Calculated properties

- monoclinic HfMo₂O₈ in C2/c, ε_[100] = +3%, uniaxial: PET-OMat-S (machine-learned potential) strain energy per atom 2.758 meV atom⁻¹, σ_uniaxial (tensile > 0) 2.344 GPa
- Mg2Pd3Sb in P-3m1, +2.4% biaxial strain in the (0001) plane, other dimensions held: OFR2 (remark: doubtful) strain energy per atom 14.64 meV atom⁻¹
- In2Ga3As4Sb in R3m, +2% biaxial strain in the (0001) plane, other dimensions held: DFT-HSE06 strain energy per atom 8.910 meV atom⁻¹, average in-plane stress (tensile positive) 2.589 GPa
- cubic BaSi₂, biaxially strained by -1.2% in the (001) plane: SOGGA strain energy per atom 2.133 meV atom⁻¹, average in-plane stress (tensile positive) -1.137 GPa